Crystal; Theory; Result
a-Ti0.50Si0.50/Si contact with Si-site S in the film (wide sample #3, site #6, neighbors 7 × Ti, 2 × Si); HSE06 with spin–orbit coupling; "segregation energy from the bulk -1.75 eV; shift of the electron barrier 0.035 eV"
a (31-40) grain boundary in Ru; LDA (CP2K, unrelaxed, basis: double-ζ polarised, mesh ang: 24, reach ang: 12, transmission mesh ang: 90); specific resistance 0.717 fΩ m²
C migration along the NH–Si⁴⁺–O path (NH replacing O) at the Si(001)/SiO2 interface (model A, around site 19, Si–O–Si angles of 144° and 155°); HSE06; energy change in the hop 1.98 eV
a Σ11(113) grain boundary in Rh with H in hole 1; r2SCAN (VASP, on a learned potential's structure, cutoff ev: 450, mesh ang: 32, semicore: True); "segregation energy per defect -0.18 eV; boundary energy 0.24 J/m²"
O adsorbed on the Rh/Ru/Rh(111) sandwich structure; the mean of r2SCAN and BEEF-vdW; "O adsorption energy at 1/4 ML -1.82 eV; O adsorption energy from 1/4 to 1/2 ML -1.15 eV; O adsorption energy from 1/2 to 1 ML -0.31 eV; energy of swapping the top two layers under oxygen -0.11 eV/atom"
As_i in the a-Ti0.50Si0.50 layer of a contact to Si (site 3, coordination 2 Ti + 6 Si, sample 6); r2SCAN; "volume added by the dopant 16.7 Å³; energy left once the dopant is taken out 0.00078 eV; volume change left once the dopant is taken out, in size 0.065 Å³"
a Σ5(210) grain boundary in Cu with S for its roomy atom; r2SCAN (our DFT code, on a learned potential's structure, mesh ang: 28, transmission mesh ang: 130); specific resistance 0.857 fΩ m²
boron dopant replacing silicon at site 1 of atomic plane 4 (coordinated by 4 Si) at the interface between silicon and amorphous Ti0.50Si0.50, sample 1; HSE06 with spin–orbit coupling; "segregation energy from the bulk -1.09 eV; shift of the electron barrier 0.622 eV"
Si jump along O–Si(IV)–O around site 18 (136° and 129° Si–O–Si angles) at a thick, +0.7%-strained (001) Si–SiO2 interface (model A); HSE06 (CP2K, on relaxed structures, arrangements: 3); energy change in the hop 0.780 eV
reaction in which SiH(SiH3) inserts into the bond between H3Si and SiH3; CCSD(T) at the basis limit; "insertion barrier 4.30 kJ/mol; reaction energy -238.48 kJ/mol; singlet-triplet gap of the attacker 64.17 kJ/mol"
Σ13(510) GB in molybdenum with a substitutional sulfur solute at the expanded site; r2SCAN (VASP, on a learned potential's structure, coarse mesh); segregation energy per defect -0.87 eV
oxygen chemisorbed on a one-atom-thick osmium overlayer on the (111) face of iridium; the mean of r2SCAN and BEEF-vdW; "O adsorption energy at 1/4 ML -2.52 eV; change in work function at 1/4 ML -0.01 eV; energy of swapping the top two layers under oxygen 0.047 eV/atom"
oxygen on a monolayer of Pd on Pt(111), after 300 L of O2 at 600 K; kinetic Monte Carlo on r2SCAN (VASP); oxygen coverage 0.23 ML
O adsorbed on monolayer Pt on Ru(0001) after exposure to 1000 L of O2 at 250 K; kinetic Monte Carlo on the mean of r2SCAN and BEEF-vdW; oxygen coverage 0.00 ML
In_Ge substitutional defect with 2 Ti, 2 Ge and 2 Si nearest neighbors at site 2 in plane 1 of Si0.5Ge0.5/a-Ti0.50(Si,Ge)0.50 interface sample 4; r2SCAN; "volume added by the dopant 5.94 Å³; energy left once the dopant is taken out 0.00050 eV; volume change left once the dopant is taken out, in size 0.050 Å³"
antimony dopant replacing silicon at film site 13, next to 5 Ti and 4 Si atoms, in sample 4 of an amorphous Ti0.33Si0.67 contact to silicon; a tunnelling model on HSE06 with spin–orbit coupling; log10 of the contact resistivity in Ω cm² -8.98
Si0.5Ge0.5 contacted by an amorphous Ti0.62(Si,Ge)0.38 film containing arsenic on germanium site 4 (adjacent to 4 Ti, 1 Ge and 2 Si, sample 1); r2SCAN; "volume added by the dopant -1.09 Å³; energy left once the dopant is taken out 0.00057 eV; volume change left once the dopant is taken out, in size 0.013 Å³"
a Σ13(134) grain boundary in Mo with O in hole 1; r2SCAN; "segregation energy per defect -2.40 eV; boundary energy 0.44 J/m²; excess volume 0.429 Å; specific resistance 1.057 fΩ m²"
Ga substituting for Ge in plane 3 (site 3, 2 Ge and 2 Si neighbors) at the a-Ti0.50(Si,Ge)0.50/Si0.5Ge0.5 interface, sample 10; HSE06 with spin–orbit coupling; "segregation energy from the bulk -0.55 eV; shift of the electron barrier 0.332 eV"
Si diffusion hop via O-Sn-O, with Sn on the Si⁴⁺ site, in SiO2/Si(110) interface model D (around site 18, ∠Si-O-Si = 130° and 127°); r2SCAN (CP2K, on a learned potential's structure, spin orbit: False); energy change in the hop 0.250 eV
O2 on Rh(111), with oxygen at 3/8 ML, away from the pair; r2SCAN (our DFT code); "O2 dissociation barrier 0.00 eV; O2 dissociative adsorption energy -2.46 eV; work function before O2 arrives 6.04 eV"
interfacial O-Si⁴⁺-O hop of Ge in Si(110)/SiO2 (model D, site 8, θ(Si-O-Si) = 127°, 136°); r2SCAN (CP2K, relaxed, basis: TZVP, cutoff ry: 1400, spin orbit: False); formation energy relative to the atom in crystalline Si 4.07 eV
C-decorated (10-11) grain boundary of Ru (interstitial site no. 1); r2SCAN (CP2K, on a learned potential's structure, f shell: True, mesh ang: 40, transmission mesh ang: 180); specific resistance 0.623 fΩ m²
phosphorus dopant replacing silicon at site 4 of atomic plane 3 (coordinated by 4 Si) at the interface between silicon and amorphous Ti0.50Si0.50, sample 14; r2SCAN (VASP, unrelaxed); "segregation energy from the bulk -0.51 eV; shift of the electron barrier -0.249 eV"